Computed values

With rev-vdW-DF2, we obtain for SiS2 (silicon(IV) sulfide) (space group Pa-3) a relative energy vs. the I4/mcm polymorph of 405.8 meV/atom.